Computed values

| Formula | Symmetry | Case | Method | E_vac − EF [eV] |
|---|---|---|---|---|
| Ti6Ru7Al16 | Fm-3m | (111) surface, ending in half a plane of Ti over 3 Al | r2SCAN meta-GGA | 3.97 |